Compound; System; Method; Remark; Quadrupole coupling C_Q of ¹¹⁵In [MHz]; Field-gradient asymmetry η
underdense amorphous InGaZnO4 of density 4.75 g/cm³; "In atom (with a share of the trapped electrons; neighbours O at 2.14, 2.19, 2.19 and 2.36 Å; nearest metal Ga at 2.74 Å; 3.66 Å from the defect) at interstitial H (charge -1; as a hydroxyl; nearest metals In at 2.7 Å, In at 2.8 Å, In at 2.8 Å, Ga at 2.8 Å and Ga at 2.9 Å)"; HSE06 on r²SCAN geometries; "such values missed their lab check, which had only other elements; a learned potential made the glass; it may ionize in a larger cell; metals trap two of the electrons, and in HSE06 such forms are almost never as stable as charge +1; includes a lasting rearrangement of the glass"; -211; 0.49